r2SCAN predicts that h-BN (space group P63/mmc) has a conduction-band effective mass of 0.55 mₑ.
PBE predicts that LiNiO2 (space group C2/m) has a mean magnitude of the group velocity on the Fermi surface of 1.396 10⁵ m/s, a maximum local spin moment of 0.721 Bohr magnetons and an E − E(R-3m) of -5.74 meV/atom.
PBE gives Ca2SnTiO6 (space group Pmm2) a formation energy per atom of -2.58 eV atom⁻¹.
PBE gives CaAl2ZrO6 (space group P4/mmm) a formation energy per atom of -2.93 eV atom⁻¹.
rigid-ion Morse (force field) gives MgZn2O3 (space group Cm) (ε_[100] = +2.4%, uniaxial) a volume of 11.9 Å³ per atom.
PBEsol predicts that ZrMoN2 (space group Pmm2) has a volume of 10.8 Å³ per atom.
PBEsol gives PtCoSi4 (space group R-3m) (under 16 GPa pressure) a volume of 13.1 Å³ per atom.
PBEsol predicts that LuCu2Li (space group Fm-3m) has a bulk modulus of 70 GPa.